r²SCAN run on Mg2Zn2Ga intermetallic (Immm, orthorhombic) finished: real dielectric function ε_1(633 nm) = -24, imaginary part of the relative permittivity at 633 nm = 42